Calculated properties

compound, case, method, remark, result
N dopant at the O site of amorphous In-Zn-O with cation ratio In:Zn = 1:1, "on the site of a host O formerly bound to In (2.10 Å), In (2.14 Å), In (2.17 Å) and In (2.18 Å)", r2SCAN meta-GGA, "a learned potential made the glass; not checked against measurements, and a related check on crystals missed; one site in one model", "energy of reaction of ½N2 with the oxygen vacancy of charge 0 to give a filled site of charge -1 (Fermi level at the bottom of the conduction band, negative if energetically favourable) 0.90 eV; energy of reaction of ½N2 with the oxygen vacancy of charge +2 to give a filled site of charge -1 (Fermi level at the bottom of the conduction band, negative if energetically favourable) 1.87 eV"
substitutional F at the O site in amorphous InGaZnO4, "O site with Ga–O = 1.83 Å and Zn–O = 1.93, 1.96 Å before defect formation", HISS, a learned potential made the glass; not checked against measurements; one site in one model, "energy of reaction of ½F2 with the oxygen vacancy of charge 0 to give a filled site of charge +1 (Fermi level at the bottom of the conduction band, negative if energetically favourable) -4.29 eV; energy of reaction of ½F2 with the oxygen vacancy of charge +2 to give a filled site of charge +1 (Fermi level at the bottom of the conduction band, negative if energetically favourable) -4.39 eV"
F on O's site in amorphous Ga-Zn oxide (Ga:Zn = 5:1), "at an O site originally bonded to Ga at 1.83 Å, Ga at 1.84 Å, Ga at 1.92 Å", HISS, a learned potential made the glass; not checked against measurements; one site in one model, "energy of reaction of ½F2 with the oxygen vacancy of charge 0 to give a filled site of charge +1 (Fermi level at the bottom of the conduction band, negative if energetically favourable) -2.25 eV; energy of reaction of ½F2 with the oxygen vacancy of charge +2 to give a filled site of charge +1 (Fermi level at the bottom of the conduction band, negative if energetically favourable) -5.72 eV"
F on O's site in amorphous In-Ga-Zn oxide (In:Ga:Zn = 1:2:1), "at an O site originally bonded to Zn at 1.87 Å, Zn at 1.91 Å, In at 1.99 Å", HISS, a learned potential made the glass; not checked against measurements; one site in one model, "energy of reaction of ½F2 with the oxygen vacancy of charge 0 to give a filled site of charge +1 (Fermi level at the bottom of the conduction band, negative if energetically favourable) -3.53 eV; energy of reaction of ½F2 with the oxygen vacancy of charge +2 to give a filled site of charge +1 (Fermi level at the bottom of the conduction band, negative if energetically favourable) -5.30 eV"
nitrogen substituting for oxygen in amorphous indium gallium zinc oxide (In:Ga:Zn = 2:1:2), "O site with d(O–Zn) = 2.01 Å and d(O–In) = 2.08, 2.19, 2.24 Å in the defect-free cell", DD-PBE0, "a learned potential made the glass; not checked against measurements, and a related check on crystals missed; one site in one model", "energy of reaction of ½N2 with the oxygen vacancy of charge 0 to give a filled site of charge -1 (Fermi level at the bottom of the conduction band, negative if energetically favourable) -0.09 eV; energy of reaction of ½N2 with the oxygen vacancy of charge +2 to give a filled site of charge -1 (Fermi level at the bottom of the conduction band, negative if energetically favourable) -2.12 eV"
N dopant at the O site of amorphous In-Ga-O with cation ratio In:Ga = 1:2, "site: O, original bond lengths: O–Ga 1.89 and 2.10 Å, O–In 2.21 and 2.24 Å", HISS, "a learned potential made the glass; not checked against measurements, and a related check on crystals missed; one site in one model", "energy of reaction of ½N2 with the oxygen vacancy of charge 0 to give a filled site of charge -1 (Fermi level at the bottom of the conduction band, negative if energetically favourable) -0.81 eV; energy of reaction of ½N2 with the oxygen vacancy of charge +2 to give a filled site of charge -1 (Fermi level at the bottom of the conduction band, negative if energetically favourable) -1.15 eV"
N on O's site in amorphous In-Zn oxide (In:Zn = 1:3), "at an O site originally bonded to Zn at 1.93 Å, Zn at 1.96 Å, In at 2.17 Å, Zn at 2.19 Å", DD-PBE0, "a learned potential made the glass; not checked against measurements, and a related check on crystals missed; one site in one model", "energy of reaction of ½N2 with the oxygen vacancy of charge 0 to give a filled site of charge -1 (Fermi level at the bottom of the conduction band, negative if energetically favourable) -0.14 eV; energy of reaction of ½N2 with the oxygen vacancy of charge +2 to give a filled site of charge -1 (Fermi level at the bottom of the conduction band, negative if energetically favourable) -0.05 eV"
N dopant at the O site of amorphous Ga-Zn-O with cation ratio Ga:Zn = 1:1, "3-fold O site, pre-defect bonds to Ga of 1.88/1.88/1.97 Å", HSE06 hybrid DFT, "a learned potential made the glass; not checked against measurements, and a related check on crystals missed; one site in one model", "energy of reaction of ½N2 with the oxygen vacancy of charge 0 to give a filled site of charge -1 (Fermi level at the bottom of the conduction band, negative if energetically favourable) -1.29 eV; energy of reaction of ½N2 with the oxygen vacancy of charge +2 to give a filled site of charge -1 (Fermi level at the bottom of the conduction band, negative if energetically favourable) -2.30 eV"
chlorine substituting for oxygen in amorphous indium gallium zinc oxide (In:Ga:Zn = 3:1:1), "O site with d(O–Zn) = 2.07 Å and d(O–In) = 2.12, 2.16, 2.22 Å in the defect-free cell", DD-PBE0, a learned potential made the glass; not checked against measurements; one site in one model, "energy of reaction of ½Cl2 with the oxygen vacancy of charge 0 to give a filled site of charge +1 (Fermi level at the bottom of the conduction band, negative if energetically favourable) -1.44 eV; energy of reaction of ½Cl2 with the oxygen vacancy of charge +2 to give a filled site of charge +1 (Fermi level at the bottom of the conduction band, negative if energetically favourable) -2.15 eV"
chlorine substituting for oxygen in amorphous indium gallium zinc oxide (In:Ga:Zn = 5:1:6), "3-fold O site, pre-defect bonds to In of 2.14/2.20/2.21 Å", HSE06 hybrid DFT, a learned potential made the glass; not checked against measurements; one site in one model, "energy of reaction of ½Cl2 with the oxygen vacancy of charge 0 to give a filled site of charge +1 (Fermi level at the bottom of the conduction band, negative if energetically favourable) -1.70 eV; energy of reaction of ½Cl2 with the oxygen vacancy of charge +2 to give a filled site of charge +1 (Fermi level at the bottom of the conduction band, negative if energetically favourable) -1.35 eV"
Cl dopant at the O site of amorphous Ga-Zn-O with cation ratio Ga:Zn = 1:5, at an O position whose bonds measured 1.82 and 1.84 Å to Ga and 1.98 Å to Zn before the defect was introduced, HSE06 (relaxed in HSE06), a learned potential made the glass; not checked against measurements; one site in one model, "energy of reaction of ½Cl2 with the oxygen vacancy of charge 0 to give a filled site of charge +1 (Fermi level at the bottom of the conduction band, negative if energetically favourable) -1.57 eV; energy of reaction of ½Cl2 with the oxygen vacancy of charge +2 to give a filled site of charge +1 (Fermi level at the bottom of the conduction band, negative if energetically favourable) -1.87 eV"
Cl dopant at the O site of amorphous Ga-Zn-O with cation ratio Ga:Zn = 1:2, at an O position whose bonds measured 1.83 and 1.85 Å to Ga and 1.99 Å to Zn before the defect was introduced, r2SCAN meta-GGA, a learned potential made the glass; not checked against measurements; one site in one model; includes a lasting rearrangement of the glass, "energy of reaction of ½Cl2 with the oxygen vacancy of charge 0 to give a filled site of charge +1 (Fermi level at the bottom of the conduction band, negative if energetically favourable) -2.13 eV; energy of reaction of ½Cl2 with the oxygen vacancy of charge +2 to give a filled site of charge +1 (Fermi level at the bottom of the conduction band, negative if energetically favourable) -3.16 eV"
F on O's site in amorphous In-Zn oxide (In:Zn = 2:1), "at an O site originally bonded to Zn at 1.96 Å, Zn at 2.04 Å, In at 2.13 Å, In at 2.20 Å", DD-PBE0, a learned potential made the glass; not checked against measurements; one site in one model, "energy of reaction of ½F2 with the oxygen vacancy of charge 0 to give a filled site of charge +1 (Fermi level at the bottom of the conduction band, negative if energetically favourable) -4.28 eV; energy of reaction of ½F2 with the oxygen vacancy of charge +2 to give a filled site of charge +1 (Fermi level at the bottom of the conduction band, negative if energetically favourable) -4.21 eV"
nitrogen substituting for oxygen in amorphous indium gallium zinc oxide (In:Ga:Zn = 3:2:1), "site: O, original bond lengths: O–Ga 1.85 and 1.97 Å, O–In 2.25 and 2.63 Å", r2SCAN meta-GGA, "a learned potential made the glass; not checked against measurements, and a related check on crystals missed; one site in one model; includes a lasting rearrangement of the glass", "energy of reaction of ½N2 with the oxygen vacancy of charge 0 to give a filled site of charge -1 (Fermi level at the bottom of the conduction band, negative if energetically favourable) -0.45 eV; energy of reaction of ½N2 with the oxygen vacancy of charge +2 to give a filled site of charge -1 (Fermi level at the bottom of the conduction band, negative if energetically favourable) 0.13 eV"
F on O's site in amorphous In-Ga-Zn oxide (In:Ga:Zn = 1:1:2), "at an O site originally bonded to Zn at 1.98 Å, In at 2.11 Å, Zn at 2.13 Å, In at 2.21 Å", DD-PBE0, a learned potential made the glass; not checked against measurements; one site in one model, "energy of reaction of ½F2 with the oxygen vacancy of charge 0 to give a filled site of charge +1 (Fermi level at the bottom of the conduction band, negative if energetically favourable) -3.86 eV; energy of reaction of ½F2 with the oxygen vacancy of charge +2 to give a filled site of charge +1 (Fermi level at the bottom of the conduction band, negative if energetically favourable) -5.43 eV"
F dopant at the O site of amorphous In-Zn-O with cation ratio In:Zn = 1:2, "O site, d(O–Zn) = 1.92, 1.99, 2.08 Å and d(O–In) = 2.10 Å in the defect-free cell", r2SCAN meta-GGA, a learned potential made the glass; not checked against measurements; one site in one model; a lower form of another sort isn't counted, "energy of reaction of ½F2 with the oxygen vacancy of charge 0 to give a filled site of charge +1 (Fermi level at the bottom of the conduction band, negative if energetically favourable) -4.04 eV; energy of reaction of ½F2 with the oxygen vacancy of charge +2 to give a filled site of charge +1 (Fermi level at the bottom of the conduction band, negative if energetically favourable) -3.26 eV"
chlorine substituting for oxygen in amorphous indium gallium zinc oxide (In:Ga:Zn = 5:1:3), "O site with d(O–Zn) = 2.10 Å and d(O–In) = 2.10, 2.12, 2.33 Å in the defect-free cell", HSE06 (relaxed in HSE06), a learned potential made the glass; not checked against measurements; one site in one model, "energy of reaction of ½Cl2 with the oxygen vacancy of charge 0 to give a filled site of charge +1 (Fermi level at the bottom of the conduction band, negative if energetically favourable) -1.83 eV; energy of reaction of ½Cl2 with the oxygen vacancy of charge +2 to give a filled site of charge +1 (Fermi level at the bottom of the conduction band, negative if energetically favourable) -1.42 eV"
Cl on O's site in amorphous In-Ga-Zn oxide (In:Ga:Zn = 4:2:3), "at an O site originally bonded to In at 2.05 Å, In at 2.10 Å, In at 2.11 Å", HSE06 hybrid DFT, a learned potential made the glass; not checked against measurements; one site in one model, "energy of reaction of ½Cl2 with the oxygen vacancy of charge 0 to give a filled site of charge +1 (Fermi level at the bottom of the conduction band, negative if energetically favourable) -1.33 eV; energy of reaction of ½Cl2 with the oxygen vacancy of charge +2 to give a filled site of charge +1 (Fermi level at the bottom of the conduction band, negative if energetically favourable) -1.77 eV"
N dopant at the O site of amorphous In-Ga-O with cation ratio In:Ga = 1:5, "3-fold O site, pre-defect bonds to Ga of 1.84/1.90/1.98 Å", HISS, "a learned potential made the glass; not checked against measurements, and a related check on crystals missed; one site in one model; includes a lasting rearrangement of the glass", "energy of reaction of ½N2 with the oxygen vacancy of charge 0 to give a filled site of charge -1 (Fermi level at the bottom of the conduction band, negative if energetically favourable) -0.99 eV; energy of reaction of ½N2 with the oxygen vacancy of charge +2 to give a filled site of charge -1 (Fermi level at the bottom of the conduction band, negative if energetically favourable) -1.96 eV"
F dopant at the O site of amorphous In-Zn-O with cation ratio In:Zn = 5:1, "site: O, original bond lengths: O–Zn 1.97 and 2.01 Å, O–In 2.16 and 2.18 Å", DD-PBE0, a learned potential made the glass; not checked against measurements; one site in one model, "energy of reaction of ½F2 with the oxygen vacancy of charge 0 to give a filled site of charge +1 (Fermi level at the bottom of the conduction band, negative if energetically favourable) -5.17 eV; energy of reaction of ½F2 with the oxygen vacancy of charge +2 to give a filled site of charge +1 (Fermi level at the bottom of the conduction band, negative if energetically favourable) -4.45 eV"
nitrogen substituting for oxygen in amorphous indium gallium zinc oxide (In:Ga:Zn = 2:1:1), at an O position whose bonds measured 1.83 and 1.88 Å to Ga and 2.12 Å to In before the defect was introduced, HSE06 (relaxed in HSE06), "a learned potential made the glass; not checked against measurements, and a related check on crystals missed; one site in one model", "energy of reaction of ½N2 with the oxygen vacancy of charge 0 to give a filled site of charge -1 (Fermi level at the bottom of the conduction band, negative if energetically favourable) 0.04 eV; energy of reaction of ½N2 with the oxygen vacancy of charge +2 to give a filled site of charge -1 (Fermi level at the bottom of the conduction band, negative if energetically favourable) 0.53 eV"
chlorine substituting for oxygen in amorphous indium gallium zinc oxide (In:Ga:Zn = 1:1:4), "per-site values, averaged", r2SCAN meta-GGA, a learned potential made the glass; not checked against measurements; the sites that gave a value needn't be typical, "energy of reaction of ½Cl2 with the oxygen vacancy of charge 0 to give a filled site of charge +1 (Fermi level at the bottom of the conduction band, negative if energetically favourable) -2.31 eV; energy of reaction of ½Cl2 with the oxygen vacancy of charge +2 to give a filled site of charge +1 (Fermi level at the bottom of the conduction band, negative if energetically favourable) -2.26 eV"
nitrogen substituting for oxygen in amorphous indium gallium zinc oxide (In:Ga:Zn = 1:3:2), "3-fold O site, pre-defect bonds to Ga of 1.87/1.87/1.88 Å", DD-PBE0, "a learned potential made the glass; not checked against measurements, and a related check on crystals missed; one site in one model", "energy of reaction of ½N2 with the oxygen vacancy of charge 0 to give a filled site of charge -1 (Fermi level at the bottom of the conduction band, negative if energetically favourable) -1.59 eV; energy of reaction of ½N2 with the oxygen vacancy of charge +2 to give a filled site of charge -1 (Fermi level at the bottom of the conduction band, negative if energetically favourable) -3.69 eV"
Cl on O's site in amorphous In-Ga-Zn oxide (In:Ga:Zn = 1:3:6), "at an O site originally bonded to Ga at 1.82 Å, Ga at 1.83 Å, Zn at 1.98 Å", HISS, a learned potential made the glass; not checked against measurements; one site in one model, "energy of reaction of ½Cl2 with the oxygen vacancy of charge 0 to give a filled site of charge +1 (Fermi level at the bottom of the conduction band, negative if energetically favourable) -0.48 eV; energy of reaction of ½Cl2 with the oxygen vacancy of charge +2 to give a filled site of charge +1 (Fermi level at the bottom of the conduction band, negative if energetically favourable) -2.75 eV"
F dopant at the O site of amorphous In-Zn-O with cation ratio In:Zn = 1:5, "on the site of a host O formerly bound to Zn (1.94 Å), Zn (1.94 Å), Zn (2.03 Å) and Zn (2.14 Å)", r2SCAN meta-GGA, a learned potential made the glass; not checked against measurements; one site in one model, "energy of reaction of ½F2 with the oxygen vacancy of charge 0 to give a filled site of charge +1 (Fermi level at the bottom of the conduction band, negative if energetically favourable) -5.14 eV; energy of reaction of ½F2 with the oxygen vacancy of charge +2 to give a filled site of charge +1 (Fermi level at the bottom of the conduction band, negative if energetically favourable) -4.04 eV"
F on O's site in amorphous In-Ga-Zn oxide (In:Ga:Zn = 4:1:1), mean over sites, DD-PBE0, a learned potential made the glass; not checked against measurements; the sites that gave a value needn't be typical, "energy of reaction of ½F2 with the oxygen vacancy of charge 0 to give a filled site of charge +1 (Fermi level at the bottom of the conduction band, negative if energetically favourable) -4.43 eV; energy of reaction of ½F2 with the oxygen vacancy of charge +2 to give a filled site of charge +1 (Fermi level at the bottom of the conduction band, negative if energetically favourable) -4.35 eV"
nitrogen substituting for oxygen in amorphous indium gallium zinc oxide (In:Ga:Zn = 3:1:2), "O site with d(O–Ga) = 1.95 Å and d(O–In) = 2.08, 2.19, 2.27 Å in the defect-free cell", HSE06 (relaxed in HSE06), "a learned potential made the glass; not checked against measurements, and a related check on crystals missed; one site in one model", "energy of reaction of ½N2 with the oxygen vacancy of charge 0 to give a filled site of charge -1 (Fermi level at the bottom of the conduction band, negative if energetically favourable) 0.81 eV; energy of reaction of ½N2 with the oxygen vacancy of charge +2 to give a filled site of charge -1 (Fermi level at the bottom of the conduction band, negative if energetically favourable) -0.59 eV"